| crystal | symmetry | case | theory | remark | result |
|---|---|---|---|---|---|
| decomposition of surface-bound CH3CHCH2 to surface-bound CH2CHCH2 and H on Rh(111) with 4.0 coadsorbed CH3C per nm² | - | 1.01 nm² cell | harmonic transition-state theory on rev-vdW-DF2 | this method missed its lab check on clean surfaces' barriers | log10 of the rate constant of the forward reaction in s⁻¹ at 200 °C 9.9; log10 of the rate constant of the forward reaction in s⁻¹ at 300 °C 10.4; log10 of the rate constant of the forward reaction in s⁻¹ at 400 °C 10.7; 300 °C reverse rate constant per site at unit coverages, log10(k/s⁻¹) 5.2 |
| gaseous AlCl(NMe2) | - | name: chloro(dimethylamido)aluminium | binary-encounter-Bethe (BEB) theory on Hartree-Fock orbitals with an ωB97M-V threshold | not checked against measurements | peak electron-impact total ionization cross section (TICS) 13.7 Å²; E(σ_max) for electron-impact ionization 70 eV |
| ZrO2:Mg (3.12 cat%) in the monoclinic P21/c phase with compensating V_O on 1.56% of sites | - | clamped to the polar phase's (111) plane at +3% biaxial strain, in its own lowest orientation, one quasi-random Zr31MgO63 cell | r2SCAN+rVV10 | - | effective coordination number of Mg 5.6; mean Mg bond length 2.115 Å; effective coordination number of Zr 6.6; mean Zr bond length 2.141 Å; effective coordination number of O 3.4; mean O bond length 2.138 Å |
| reaction Hf(N(CH3)2)2* → Hf(CH3NCH2)(N(CH3)2)* + H* on Si-terminated HfSi(210) (axes b < c < a) | - | - | r2SCAN+rVV10//rev-vdW-DF2 | the same calculation in rev-vdW-DF2 missed its lab check; the barrier may be too low, as DFT didn't follow the whole path | reaction barrier measured from the adsorbed reactant 0.69 eV |
| aqueous [VO2(H3PO4)(H2O)3]⁺ | - | distorted octahedral, singlet, ligand bound by 1 phosphoryl O, protonated at phosphoryl O ×3; ligand, in any protonation state: phosphate | ωB97M-V/SMD//B3LYP-D4 with no outer waters | - | IAO-derived charge on the vanadium atom 1.40 e; q_IAO(H3PO4 ligand) 0.18 e; avg. O(oxo) IAO charge -0.55 e; mean IAO fragment charge per aquo ligand 0.17 e; most positive H atomic charge (IAO) 0.461 e |
| single interstitial Ag atom in a-Na2Si2O5 | - | charge +1, Fermi level at mid-gap, mean over cells' lowest sites | r²SCAN | not checked against measurements; a learned potential made the glass | incorporation energy with respect to bulk Ag 1.47 eV; solution energy referenced to the isolated Ag atom -1.40 eV |
| amorphous ZrO2 on amorphous SiO2 | - | model's 2 O atoms bonded to two Si and one Zr in the amorphous SiO2 in a stack | PBEsol on HSE06 geometries | atoms' shifts narrowly missed their lab check; one small model of the interface; includes this model's interface dipole | mean initial-state ΔBE(O 1s) relative to the a-ZrO2 interior average 0.95 eV; lowest initial-state O 1s BE shift with respect to the average line position inside the a-ZrO2 0.82 eV; highest initial-state contribution to the oxygen 1s binding-energy shift relative to the mean line inside the a-ZrO2 1.07 eV |
| Si(100)-(2×1), with one NH2 and one H on each dimer, and every NH2 on the same side of the row | - | recoil ejection of NH2 from the surface, kick along the outward normal to the group NH2 as a whole, which has 1 N-Si bond to the surface and whose N lies 0.61 Å below the highest atom, 1.18 nm² cell at 0 K | PBEsol on r2SCAN geometries | the same calculation in r2SCAN missed its lab check on differences between elements' cohesive energies | neutral NH2 removal energy at frozen geometry 4.24 eV |
| H-phase Ti2CS | - | r2SCAN structure | HSE06 + Boltzmann transport with a constant mean free path | not checked against measurements | transverse orbital magnetoresistance ratio averaged over three axes for field times mean free path of 100 T nm 5.0 %; transverse orbital magnetoresistance ratio averaged over three axes for field times mean free path of 1000 T nm 120 %; orbital LMR at B × MFP = 100 T nm (mean of three axes) 2.5 %; orbital LMR at B × MFP = 1000 T nm (mean of three axes) 32 % |
| hydroxylated ZrO2(-111) in the monoclinic phase, with 4.5 bridging OH/nm² | - | reaction RuCp2 → Ru(C5H5)* + C5H5* (RuCp2 = bis(cyclopentadienyl)ruthenium), 1.33 nm² cell | rev-vdW-DF2//r2SCAN+rVV10 | not checked against measurements | ΔE_rxn (separated reactants → adsorbed products, surface annealed) 0.73 eV |
| the reaction CH3O* → HCHO* + H* on Al-terminated γ-TiAl(110) | - | - | RPBE//rev-vdW-DF2 | - | reaction barrier measured from the adsorbed reactant 1.69 eV |
| Mo interstitial impurity inside a free-standing trigonal-prismatic (2H) MoSe2 monolayer | - | - | r2SCAN+rVV10 | the same atoms are lower as another defect; not checked against measurements | ΔHf(q = 0) vs bcc Mo 4.58 eV; E_f (q = 0, Mo-rich) 4.58 eV; E_f (q = 0, Se-rich) 6.63 eV |
| TiN(111), with a full layer of O in the places of the next N | - | band of the symmetric Ti-O stretch of O bonded to three Ti (the highest in wavenumber of 3 such; one mode per cell), 0.9 nm² cell | GGA-PBEsol | not checked against measurements; an idealized termination | infrared intensity per cell for polarization perpendicular to the surface 120 km/mol |
| reaction Ru(Me-amd)2(CO)2* → Ru(Me-amd)(CO)2* + Me-amd* on Ru(0001) | - | Me-amd: N,N'-dimethylacetamidinate | RPBE//rev-vdW-DF2 | DFT didn't follow the whole path | reaction barrier measured from the adsorbed reactant 0.09 eV; ETS − E(gas-phase reactant) -0.08 eV |
| AlMe3 adsorbed on bare β-Ga2O3(010) | - | coverage 0.73 per nm², intact | r2SCAN+rVV10 | not checked against measurements; partly dissociated, with a bond stretched by over 18%; the surface is metastable, as it has a lower form; at best metastable, as a reacted form is lower in r2SCAN+rVV10 | Ead with ½ E(Al2Me6) as the gas-phase reference -2.16 eV |
| the aqueous half-reaction [Fe(NH3)2(H2O)4]³⁺ + e⁻ ⇌ [Fe(NH3)2(H2O)4]²⁺ | - | - | PBE0-D3(BJ)/SMD//B3LYP-D4 with no outer waters and a literature proton hydration energy | the same calculation in ωB97M-V/SMD missed its lab check; the method's mean absolute error on like measurements is 0.38 V | standard reduction potential E° versus the standard hydrogen electrode 1.35 V |
| 4H-SiC (space group P6₃mc) in which N replaces 6.25% of the Si atoms (3.0×10²¹ cm⁻³) | - | periodic array of neutral dopants, site beside 4 C (quasi-cubic), at the undoped r2SCAN lattice, third-lowest competing form, moved to the site beside 4 C (hexagonal), site symmetry 3m | r²SCAN | not checked against measurements | energy relative to the preferred form with site symmetry m 0.66 eV; average N nearest-neighbor distance 1.855 Å; smallest first-neighbour distance around nitrogen 1.730 Å; max. N NN distance 2.228 Å; N displacement from the substitutional site 0.19 Å; magnetic moment per impurity atom 0.87 μ_B |
| reaction NiCl2(g) + SiH3Cl(g) → NiSi(s) + Cl2(g) + H2(g) + HCl(g) | - | - | ωB97M-V with measured sublimation enthalpies and rev-vdW-DF2's formation energy of the solid | this method missed its lab check | ΔH_298K for the reaction 0.29 eV |
| Cu-doped Σ9 (221)[1-10] symmetric tilt grain boundary of fcc Ir | - | one solute atom per 0.89 nm² | RPBE | only its sign in r2SCAN was checked against measurements | Rice-Wang embrittlement energy per solute atom, signed negative for embrittlers and positive for cohesion enhancers, solute not redistributed after cleavage -0.27 eV |
| θ-CuAl2(001) slab with Al termination and a NH2 adsorbate layer | - | 1.46 nm² cell | RPBE//rev-vdW-DF2 | not checked against measurements; the surface itself rearranges; at best metastable in rev-vdW-DF2; may be far too high, as forms that rebuild the surface were set aside | average formation energy per adsorbate at a coverage of 14.4 nm⁻², relative to gas-phase NH3 and H2 -0.08 eV |
| InP (space group F-43m) doped with Mg to 1.2×10²¹ cm⁻³ (6.25% substitution of In) | - | periodic array of neutral dopants, at the undoped r2SCAN+rVV10 lattice, no spin-orbit coupling | LAK on r2SCAN geometries | not checked against measurements | distance of EF below the VB edge (undoped host, equal number of holes, jellium countercharge) 0.256 eV |
| the aqueous cleavage of the Si-C bond of Si(OH)3-CH2SiH3 (a cluster model of SiC or SiCO) by water | - | 1 further explicit water, in pure water, an alternative to the lowest path found, dissociative path | DLPNO-CCSD(T)/CBS//B3LYP-D4 plus ωB97M-V/SMD solvation | this method missed its lab check; rough, as a constrained structure stands in for a saddle | ΔG‡ at 25 °C (maximum rise in G from the reactants or any prior minimum) 227.7 kJ mol⁻¹ |
| the reaction CH3CH* → CH3* + CH* on Si-terminated hexagonal MoSi2(10-11) | - | - | rev-vdW-DF2 | not checked against measurements | reaction energy E_rxn, non-interacting separate adsorbates -0.02 eV |
| Al2O3/As-terminated In0.5Ga0.5As(001) | - | Al atom (bonded to 3 O at 1.78 to 1.91 Å and 1 As at 2.34 Å; 0.6 Å into the amorphous Al2O3 from the interface) in a stack | HSE06 ΔSCF | atoms' shifts narrowly missed their lab check; one small model of the interface; the alloy is an ordered stand-in; the frozen core made Al's shifts 12% off in test molecules | Al 2p BE shift (reference: mean peak position inside the amorphous Al2O3 film) -0.98 eV |
| gas-phase reaction Hf(nPr)Cl3 → HfHCl3 + propene | - | - | ωB97M(2)//PBE0-D3(BJ) | not checked against measurements | reaction enthalpy change, ΔH_rxn (298 K) 131.4 kJ mol⁻¹ |
| clean Co(0001) surface | - | O atom (in ClMoO2; bonded to Mo) of reacted MoO2Cl2 (split into ClMoO2 (on Co) and Cl (on Co)), coverage 1.19 per nm² | r2SCAN ΔSCF on r2SCAN+rVV10 geometries | its lab check passed, but had no case like this; other products may be lower | O 1s binding energy (referenced to the Fermi level, calibrated to one measured line) 529.75 eV |
| a-InGaZnO (In:Ga:Zn = 2:1:1) | - | Zn atom (bonded to 5 O; 3.52 Å from the defect) at an O vacancy holding one H (charge +1; as H on metal; the missing O was bonded to 3 In and 1 Zn; nearest metals Zn at 1.9 Å, In at 2.1 Å, In at 2.5 Å, In at 2.6 Å and Zn at 3.5 Å) | r²SCAN | not checked against measurements; a learned potential made the glass; without the cell's charged background, about 0.2 eV higher per unit of positive charge; with the core hole its sign may differ | initial-state zinc 1s core-electron binding energy minus its mean value in the film without defects -0.19 eV; Zn 1s BE shift (initial state only, same atom, defective minus pristine) 0.02 eV |
| gaseous Au(CNMe)⁻ | - | in loosely held pieces, anion of: (methyl isocyanide)gold | ωB97M-V//ωB97X-D3(BJ) | - | ground-state 2S + 1 value 1 |
| AlN | P63mc | recoiling Al atom, wurtzite structure, bonded to 4 N, 192-atom cell at 0 K, kicked along [-0.7 1 -0.3 0.12], 50° from pointing at a bonded neighbour, on a line that passes 0.8 Å from the Al atom 3.0 Å ahead | r2SCAN molecular dynamics | not checked against measurements; from the kinematics of one head-on collision with a free atom | E_min of H ions to transfer Ed (any surviving defect) 269 eV; E_min of He ions to transfer Ed (any surviving defect) 83.1 eV; E_min of B ions to transfer Ed (any surviving defect) 45.8 eV; E_min of F ions to transfer Ed (any surviving defect) 38.6 eV; E_min of Ar ions to transfer Ed (any surviving defect) 38.9 eV; E_min of As ions to transfer Ed (any surviving defect) 48.0 eV |
| a-SiO2 (4.1 OH/nm²) | - | reaction [C6H4N3]* + Mo(CO)6 → [C6H4N3]Mo(CO)5* + CO at a full inhibitor layer of benzotriazole (bound by benzotriazole + OH* → C6H4N3* + H2O; 2.1 per nm²), 1.45 nm² cell | r2SCAN+rVV10 | not checked against measurements; an unconfirmed saddle; one patch of a glass that a learned potential made; the slab has a lower form | transition-state level, with the zero of energy at the separated reactants 0.86 eV; surface reaction barrier starting from the adsorbed state 1.55 eV |
| Σ21 (4-21)[11-2] symmetric tilt grain boundary in bcc W | - | - | r²SCAN | - | minimum W-W internuclear distance 2.47 Å |
| gas-phase dissociative ionization e⁻ + Ru(CO)2(CNMe) → Ru(CO)2 + CNMe⁺ + 2 e⁻ | - | CNMe: methyl isocyanide | PBE0-D3(BJ)//ωB97X-D3(BJ) | not checked against measurements | 0 K thermochemical threshold energy 13.14 eV |